Calculated properties

* a-InGaZnO4 (cooling rate 270 K/ps), In atom (neighbours O at 2.11, 2.15, 2.18, 2.34 and 2.39 Å; H at 1.91 Å; nearest metal Ga at 2.99 Å; 1.91 Å from the defect) at an O vacancy holding one H (charge 0; as H on metal; the missing O was bonded to 2 In and 2 Zn; nearest metals Zn at 1.9 Å, In at 2.0 Å, In at 2.5 Å, Zn at 2.8 Å and In at 3.5 Å): HSE06 on r2SCAN geometries (remark: not checked against measurements; a learned potential made the glass; this method's Ga and In couplings were 30 to 70% too small in two measured radicals; the isotropic part lacks core polarization; this form is never the stable one in HSE06) A_iso(¹¹⁵In) -20.1 MHz, principal value of A(¹¹⁵In) with the smallest magnitude -15.9 MHz, intermediate-magnitude principal value of the ¹¹⁵In hyperfine tensor -22.2 MHz, A_max(¹¹⁵In) (hyperfine principal value of largest magnitude) -22.2 MHz